LAK run on rhombohedral SbP₃ (R3) finished: heat of formation = 0.1 eV atom⁻¹
rev-vdW-DF2 run on anorpiment (arsenic trisulfide) finished: directionally averaged hole effective mass (harmonic mean) = 1.253 m_0, optical transition energy (median) = 4.468 eV
r2SCAN0 run on monoclinic tin mercury zinc sulfide (Sn₂HgZnS₄) (Cm) finished: computed band gap = 1.8 eV
HSE06 hybrid DFT run on orthorhombic Al₃InPAs₃ (Pmm2) finished: computed band gap = 1.9 eV
DFT (PBEsol) run on monoclinic Ba₂Ge₂AsP₃ (C2), +1.6% strain applied along the [001] axis finished: mean atomic volume = 26 Å^3/atom
TM run on rhombohedral calcium magnesium oxide (CaMgO₄) (R3̄), 50% unlike-species pairs, P1̄ ordering (remark: doubtful: it includes the strain energy of another functional's geometry) finished: total energy with respect to the P21/c-ordered phase = 32.59 meV/atom
DFT (PBEsol) run on orthorhombic Nb-Pd compound Nb₅Pd (Cmmm) finished: N(E) within ~0.2 eV of EF = 0.830 states/eV per atom
optB86b-vdW run on Y4PdCu2Zn (R-3m) (remark: doubtful: it includes the strain energy of another functional's geometry) finished: heat of formation = -0.5 eV atom⁻¹
r2SCAN+D4 run on orthorhombic P₄N₆O (Pnnm) (remark: doubtful) finished: directionally averaged hole effective mass (harmonic mean) = 2.257 m_0
MACE-MPA-0 (machine-learned potential) run on hexagonal Y-Ti-Li compound Y₂TiLi₆ (P6/mmm) finished: mean atomic volume = 21 Å^3/atom
r2SCAN meta-GGA run on Pd3Co4Ru (Cm) finished: N(E) within ~0.2 eV of EF = 0.743 states/eV per atom, spin polarization around the Fermi energy = -50.34 %, largest local spin magnetic moment μ_spin = 2.223 Bohr magnetons
HSEsol run on Ta6WSi (Pm-3) finished: computed band gap = 0.0 eV